Simulation summary

[PBEsol] LiCuIBr (P3m1): density = 4.458 g cm⁻³, mean distance to the closest neighbouring atom = 2.499 Å, length of lattice vector a = 4.205 Å, length of lattice vector c = 6.746 Å, mean bond length between the I site and its 4 nearest neighbours = 2.627 Å
[r2SCAN] monoclinic InB5AsSb5 (Cm): density of states within about 0.4 eV of the Fermi energy = 0.097 states/eV per atom
[PBE] galena (PbS) (Fm-3m): calculated electronic band gap = 0.50 eV; vs experimental value: band gap 0.42 eV (NaCl type)
[PBEsol] Al2InGaO6 (R3), +0.8% uniaxial strain along [11-20]: length of lattice vector a = 5.021 Å, length of lattice vector c = 13.32 Å, density = 5.701 g cm⁻³, mean distance to the closest neighbouring atom = 1.912 Å, minimum first-shell distance around In = 2.073 Å, longest In–neighbour distance in the first coordination sphere = 2.298 Å